Simulation summary

According to hybrid DFT (HSE06), Cr3Si-type Ti3Pt (+3% [001]/[110] shear strain) has a lowest ω_opt(Γ) (< 0 if imaginary) of 116.0 cm-1.
According to MACE-MPA-0 (machine-learned potential), CuPS in Pmn21 has a lowest ω_opt(Γ) (< 0 if imaginary) of 83.78 cm-1.
At the DFT (r2SCAN) level, orthorhombic B2PAs in Pmc21 (ε_biax = +2.4% in the (001) plane) shows a lowest ω_opt(Γ) (< 0 if imaginary) of 144.9 cm-1.
According to DFT (r2SCAN), monoclinic Sc4AsSb2Bi in P2/m (ε_biax = -1.2% in the (001) plane) has a lowest ω_opt(Γ) (< 0 if imaginary) of 73.08 cm-1.
At the DFT (r2SCAN) level, HgMoO4 in C2/c (+1.2% biaxial strain in the (100) plane) shows a lowest ω_opt(Γ) (< 0 if imaginary) of 62.16 cm-1, a mean clamped-ion dielectric constant of 4.867 and an isotropically averaged refractive index n(λ → ∞) of 2.206.
According to DFT-PBEsol, monoclinic Ta3WAs4 in C2 has a lowest ω_opt(Γ) (< 0 if imaginary) of 100.9 cm-1.
At the DFT (r2SCAN) level, tetragonal NbPtSi2 in P4/nmm (cell parameters taken from NbNiSi2) shows a lowest ω_opt(Γ) (< 0 if imaginary) of 47.24 cm-1.
According to r2SCAN+D3(BJ), TaMoS3Te in P3m1 (-1% biaxial strain in the (0001) plane) has a lowest ω_opt(Γ) (< 0 if imaginary) of 26.46 cm-1.